First-principles data

YNb$_2$O$_6$ (space group C2/m), (010)-oriented surface, 7.6 Å thick; r2SCAN+D3(BJ); density of states within about 0.2 eV of the Fermi level 0.204 states/eV per atom
Hf$_5$In (space group P$\bar{6}$2m), (10$\bar{1}$0)-oriented surface, 14.1 Å thick; BEEF-vdW; density of states within about 0.2 eV of the Fermi level 1.102 states/eV per atom
BaLa$_3$, slab cut parallel to the (11$\bar{2}$0) plane, around 11 Å in thickness; HSE12s; density of states within about 0.2 eV of the Fermi level 1.434 states/eV per atom
CrGe, slab cut parallel to the (10$\bar{1}$0) plane, roughly 12 Å in thickness, outermost Ge sites occupied by Ga; hybrid DFT (HSE06); density of states within about 0.2 eV of the Fermi level 0.384 states/eV per atom
IrO$_3$ (space group R$\bar{3}$c); hybrid DFT (HSE06); density of states within about 0.2 eV of the Fermi level 0.281 states/eV per atom
Sc$_2$RuGeSi (space group C2/m); DFT-PBEsol; density of states within about 0.2 eV of the Fermi level 0.571 states/eV per atom; shear modulus (Hill average) 68.51 GPa; Young's modulus (Hill average) 173.9 GPa; Poisson's ratio (Hill average) 0.269; longitudinal speed of sound in a polycrystal 6.189 km/s; transverse speed of sound in a polycrystal 3.479 km/s
NiAs-type NbS, (10$\bar{1}$0)-oriented surface, 8.5 Å thick; hybrid DFT (HSE06); density of states within about 0.2 eV of the Fermi level 0.390 states/eV per atom
PtB (space group P-3m1), (10-10) surface, 15.9 Å film; MS-B86bl; density of states within about 0.2 eV of the Fermi level 0.186 states/eV per atom
La$_3$BiSe$_2$ (space group P$\bar{3}$m1); DFT (LDA); density of states within about 0.2 eV of the Fermi level 0.430 states/eV per atom
Y$_4$AgAl$_3$ (space group P4/mmm), (110)-oriented surface, 10.0 Å thick; DFT (r2SCAN); density of states within about 0.2 eV of the Fermi level 0.630 states/eV per atom
ZrTiN$_2$ (space group I4$_1$/amd), (001)-oriented surface, 10.9 Å thick; hybrid DFT (HSE06); density of states within about 0.2 eV of the Fermi level 0.334 states/eV per atom
Si$_4$C (space group R$\bar{3}$m), (11$\bar{2}$0)-oriented surface, 7.0 Å thick; DFT (r2SCAN) (remark: doubtful); density of states within about 0.2 eV of the Fermi level 0.336 states/eV per atom
Sc$_5$As$_4$S (space group I4/m), (110)-oriented surface, 12.0 Å thick; hybrid DFT (HSE06); density of states within about 0.2 eV of the Fermi level 0.179 states/eV per atom
MgLa3Al (space group Cmcm), (001) surface, 10.9 Å film; TM; density of states within about 0.2 eV of the Fermi level 1.058 states/eV per atom
ZrAg$_2$In (space group P4mm); hybrid DFT (HSE06); density of states within about 0.2 eV of the Fermi level 0.480 states/eV per atom; mean Fermi velocity 5.545 10⁵ m/s
TaNbCrFe (space group P4mm); DFT-PBEsol; density of states within about 0.2 eV of the Fermi level 0.695 states/eV per atom; mean Fermi velocity 2.721 10⁵ m/s; spin polarisation near the Fermi level 16.06 %; shear modulus (Hill average) 77.66 GPa; Young's modulus (Hill average) 209.8 GPa; elastic constant C11 399.3 GPa
Ru$_4$Rh$_3$Ni (space group P$\bar{6}$m2), (11$\bar{2}$0)-oriented surface, 5.4 Å thick; r2SCAN+rVV10; density of states within about 0.2 eV of the Fermi level 1.270 states/eV per atom; spin polarisation near the Fermi level -12.80 %; largest spin moment on one atom 1.006 μB
Cs$_2$TcBr$_6$, slab cut parallel to the (110) plane, thickness ≈ 11 Å, indices referred to the ordered cell, Cl substituted for the outermost Br; DFT-PBEsol; density of states within about 0.2 eV of the Fermi level 1.500 states/eV per atom
PdIn$_2$, slab cut parallel to the (111) plane, roughly 7 Å in thickness, outermost In sites occupied by Cd; rVV10 (remark: doubtful); density of states within about 0.2 eV of the Fermi level 0.480 states/eV per atom
MgScZr$_2$ (space group Pmm2), (110)-oriented surface, 10.3 Å thick; HISS; density of states within about 0.2 eV of the Fermi level 0.871 states/eV per atom
SnMoS$_3$Se (space group C2/m), ultrathin sheet, 2 ML; DFT (r2SCAN); density of states within about 0.2 eV of the Fermi level 0.329 states/eV per atom
Sc$_3$IrRh$_2$Sn$_3$ (space group P$\bar{6}$2m), (10$\bar{1}$0)-oriented surface, 12.8 Å thick; DFT (r2SCAN); density of states within about 0.2 eV of the Fermi level 0.657 states/eV per atom
ScAu$_2$AgGa$_2$ (space group P$\bar{3}$m1); DFT (LDA); density of states within about 0.2 eV of the Fermi level 0.488 states/eV per atom
Mg4NiCu (space group P4/mcc), (101) surface, 8.0 Å film; r2SCAN+rVV10; density of states within about 0.2 eV of the Fermi level 0.418 states/eV per atom